First-principles data

Crystal, Space group, System, Functional, Result
3R-MoS2, #160, interstitial magnesium (Mg_i), HSE, "r_min(Mg–S), charge state q = +1 2.46 Å; r_min(Mg–S), charge state q = 0 2.44 Å"
2H-WS2, #194, interstitial magnesium (Mg_i), r²SCAN+rVV10, "r_min(Mg–S), charge state q = +2 2.48 Å; r_min(Mg–S), charge state q = +1 2.47 Å; r_min(Mg–S), charge state q = 0 2.46 Å"